First-principles data

When orthorhombic Fe<sub>5</sub>SbAs<sub>3</sub> in Imm2 is calculated with DFT (r2SCAN), the mean As–neighbor distance (7 nearest neighbors) is 2.585 Å.